When the post-reaction complex of the ligand exchange Ga(CH3)3 + BBr3 → Ga(CH3)2Br + BBr2CH3 in the gas phase (spin singlet) is calculated with ωB97X-D3(BJ), the B-C distance (bond that the reaction forms) is 1.57 Å and the B-C Mayer bond order (bond that the reaction forms) is 1.28. When the product complex of the gas-phase ligand exchange Pt(CH3)2(cod) + BCl3 → Pt(CH3)(cod)Cl + BCl2CH3 (singlet; cod: 1,5-cyclooctadiene) is calculated with ωB97X-D3(BJ), the B-C distance (bond that the reaction forms) is 1.55 Å and the B-C Mayer bond order (bond that the reaction forms) is 1.27.